β-cristobalite SiO2 (I-42d) ((100) biaxial strain, ε = +3%) was studied in r2SCAN meta-GGA, where its energy relative to the unstrained cell equals 7.702 meV/atom and its mean in-plane stress, positive in tension equals 3.018 GPa.
Within rVV10, skippenite (Bi2Se2Te) ((0001) biaxial strain, ε = +1.5%) is found to have an energy relative to the unstrained cell of 3.009 meV/atom and a mean in-plane stress, positive in tension of 0.995 GPa.
Within r²SCAN+D3(BJ), In3Ga2P2Sb3 (C2) ((010) biaxial strain, ε = -1.6%) is found to have an energy relative to the unstrained cell of 4.041 meV/atom and a mean in-plane stress, positive in tension of -1.464 GPa.
Within PET-OMat-S (machine-learned potential), ordered Ga0.5Al0.5N (P-4m2) ((001) biaxial strain, ε = +0.8%) is found to have an energy relative to the unstrained cell of 1.197 meV/atom and a mean in-plane stress, positive in tension of 2.123 GPa.
Within WC, Si (Ia-3) (-2.4% biaxial strain in the (001) plane, other dimensions held) is found to have an energy relative to the unstrained cell of 15.14 meV/atom and a mean in-plane stress, positive in tension of -5.911 GPa.
Within N12, NbAs2 (C2/m) ((100) biaxial strain, ε = -1.5%) is found to have an energy relative to the unstrained cell of 7.766 meV/atom and a mean in-plane stress, positive in tension of -4.633 GPa.
In4GaPAs4 (R3m) ((0001) biaxial strain, ε = +1.5%) was studied in DFT (PBEsol), where its energy relative to the unstrained cell equals 4.444 meV/atom and its mean in-plane stress, positive in tension equals 1.748 GPa.
Within MACE-MPA-0 (machine-learned potential), Mg3Ga2O6 (R3m) ((0001) biaxial strain, ε = -1.6%) is found to have an energy relative to the unstrained cell of 5.375 meV/atom and a mean in-plane stress, positive in tension of -4.803 GPa.
Within non-SCC DFTB (tight binding), BN (F-43m) (-1.5% axial strain along [111] at fixed cross-section) is found to have an energy relative to the unstrained cell of 3.240 meV/atom and a uniaxial stress, positive in tension of -11.24 GPa.
Within r2SCAN meta-GGA, Fr2NaGaCl5F (I4mm) (sheared by +3.6% between the [110] and [001] axes) is found to have an energy relative to the unstrained cell of 1.894 meV/atom and a shear stress of 0.638 GPa.
InS (R-3m) (sheared by +4.5% between the [11-20] and [0001] axes) was studied in r²SCAN+D3(BJ), where its energy relative to the unstrained cell equals 1.735 meV/atom and its shear stress equals 0.460 GPa.
3R-CuAlO2 (uniaxial strain ∥ [0001]: -1%) was studied in PET-OMat-S (machine-learned potential), where its energy relative to the unstrained cell equals 1.555 meV/atom and its uniaxial stress, positive in tension equals -4.920 GPa.
Within PET-OMat-S (machine-learned potential), hexagonal Mg3BN3 (uniaxial strain ∥ [1-100]: +3%) is found to have an energy relative to the unstrained cell of 3.570 meV/atom and a uniaxial stress, positive in tension of 3.169 GPa.
rock-salt GaN (Fm-3m) (+2% uniaxial strain along [001]) was studied in PET-OMAD-S (machine-learned potential), where its energy relative to the unstrained cell equals 2.684 meV/atom and its uniaxial stress, positive in tension equals 4.415 GPa.
Within r2SCAN meta-GGA, ordered Ga0.75Al0.25N (R3m) (uniaxial strain ∥ [11-20]: +1.6%) is found to have an energy relative to the unstrained cell of 2.643 meV/atom and a uniaxial stress, positive in tension of 4.715 GPa.
Within GFN1-xTB (tight binding), wurtzite BP (P63mc) (-0.8% uniaxial strain along [11-20]) is found to have an energy relative to the unstrained cell of 0.831 meV/atom and a uniaxial stress, positive in tension of -2.800 GPa.
K2CaSn2S4 (C2/m) ((100) plane strained biaxially by +3.6%, remaining dimensions unchanged) was studied in r2SCAN meta-GGA, where its energy relative to the unstrained cell equals 11.65 meV/atom and its mean in-plane stress, positive in tension equals 1.565 GPa.
Within DFT (PBEsol), Mg2Hg5S7 (R3m) (sheared by +4.5% between the [0001] and [1-100] axes) is found to have an energy relative to the unstrained cell of 2.202 meV/atom and a shear stress of 0.643 GPa.
Within PET-OMAD-S (machine-learned potential), CsK2ScP2O8 (P-3m1) (uniaxial strain ∥ [11-20]: +1.2%) is found to have an energy relative to the unstrained cell of 0.894 meV/atom and a uniaxial stress, positive in tension of 1.608 GPa.
2H-WS2 (P63/mmc) (+2.25% shear strain between [0001] and [1-100]) was studied in PET-MAD-S 1.6+D3(BJ) (machine-learned potential), where its energy relative to the unstrained cell equals 0.424 meV/atom and its shear stress equals 0.294 GPa.
Pb2MgSnTe4 (R3m) ((11-20) biaxial strain, ε = -1%) was studied in r2SCAN meta-GGA, where its energy relative to the unstrained cell equals 1.654 meV/atom and its mean in-plane stress, positive in tension equals -0.828 GPa.
Within PET-OMat-S (machine-learned potential), TiMnCoSn (F-43m) (+3% biaxial strain in the (001) plane) is found to have an energy relative to the unstrained cell of 22.59 meV/atom and a mean in-plane stress, positive in tension of 8.144 GPa.
ordered Sn0.25Si0.75 (Pmmn) ((010) biaxial strain, ε = -1.5%) was studied in OFR2, where its energy relative to the unstrained cell equals 6.028 meV/atom and its mean in-plane stress, positive in tension equals -2.591 GPa.
HgScAu2Si2 (P-6m2) ((0001) biaxial strain, ε = +3%) was studied in PET-OMAD-S (machine-learned potential), where its energy relative to the unstrained cell equals 17.46 meV/atom and its mean in-plane stress, positive in tension equals 4.387 GPa.
Within DFT (PBEsol), beta-TeO3 ((0001) biaxial strain, ε = +1.2%) is found to have an energy relative to the unstrained cell of 1.100 meV/atom and a mean in-plane stress, positive in tension of 1.458 GPa.
MgCdO2 (R-3m) (+1% biaxial strain in the (0001) plane) was studied in mBEEF, where its energy relative to the unstrained cell equals 1.792 meV/atom and its mean in-plane stress, positive in tension equals 2.762 GPa.
hexagonal Al4SiC4 ((0001) biaxial strain, ε = +1.5%) was studied in r2SCAN meta-GGA, where its energy relative to the unstrained cell equals 7.377 meV/atom and its mean in-plane stress, positive in tension equals 6.819 GPa.
Within DFT-LDA, LiScSn2O6 (R3) (+2.4% uniaxial strain along [0001]) is found to have an energy relative to the unstrained cell of 3.480 meV/atom and a uniaxial stress, positive in tension of 4.141 GPa.
Ba4P2O (Cmce) (+0.5% biaxial strain in the (001) plane) was studied in PET-MAD-S 1.6 (machine-learned potential), where its energy relative to the unstrained cell equals 0.306 meV/atom and its mean in-plane stress, positive in tension equals 0.295 GPa.
Within DFT (PBEsol), alpha-SnS ((010) biaxial strain, ε = -1.2%) (remark: doubtful: it relaxed to a cell whose proportions differ from the given one's by over 8%) is found to have an energy relative to the unstrained cell of 1.391 meV/atom and a mean in-plane stress, positive in tension of -0.818 GPa.
Ba3CaTe4 (Cmmm) (+2% biaxial strain in the (001) plane) was studied in mBEEF, where its energy relative to the unstrained cell equals 5.590 meV/atom and its mean in-plane stress, positive in tension equals 1.099 GPa.
Within r2SCAN meta-GGA, Al3Ga2Sb2As3 (Cm) (+1% biaxial strain in the (001) plane) is found to have an energy relative to the unstrained cell of 1.936 meV/atom and a mean in-plane stress, positive in tension of 1.218 GPa.